| formula | case | theory | remark | C 1s XPS chemical shift from C bound to 3 H and one N in gas-phase Al[N(CH3)2]3 [eV] |
|---|---|---|---|---|
| α-quartz SiO2(0001) with 9.7 geminal silanols per nm² | C atom (in C6H20AlN3; bonded to 3 H and N; C-N 1.45 Å) of reacted Al(NMe2)3 (turned into C6H20AlN3 (with H2 from the slab, on O)), coverage 0.70 per nm² | HSE06 ΔSCF on r2SCAN+rVV10 geometries | not checked against measurements; other products may be lower | 0.15 |